{"formula": "amorphous phase of InGaZnO₄ (3 K/ps quench)", "case": "O atom (bonded to 1 In, 1 Ga and 2 Zn at 1.84 to 2.24 Å), quenched sample no. 3, free of defects", "xc": "r2SCAN with semicore states", "remark": "such values missed their lab check; a learned potential made the glass", "¹⁷O quadrupolar coupling constant C_Q [MHz]": -2.84}